First-principles data

compound; symmetry; case; method; electronic density of states near the Fermi level (within about 0.4 eV) [states/eV per atom]
AlB2-type YB2; P6/mmm; -; LAK; 0.270
TiTaNbN3; Pmm2, orthorhombic; neutral point defect Ta_Ti, supercell size: 24 atoms; revPBE; 0.362